compound	symmetry	theory	mobility of holes at 600 K by AMSET [cm²/(V s)]	peak power factor with holes at 600 K by AMSET [μW/(cm K²)]	Seebeck coefficient with 10¹⁹ holes per cm³ at 600 K by AMSET [μV/K]	peak figure of merit with holes at 600 K for an assumed lattice	mobility of holes at 600 K by AMSET along the second-best axis [cm²/(V s)]	rate at which polar phonons scatter holes in the pure crystal at 600 K [per ps]
AgHgSI	P212121, #19	AMSET without the carriers' screening of phonons (r2SCAN's bands fitted to HSE06's, with spin-orbit coupling)	0.0	1.5	575	0.09	0.0	1066.8
Al2SiSe	I-42d	AMSET without the carriers' screening of phonons (r2SCAN's bands fitted to HSE06's, with spin-orbit coupling)	27	39.5	503	1.35	29	77.7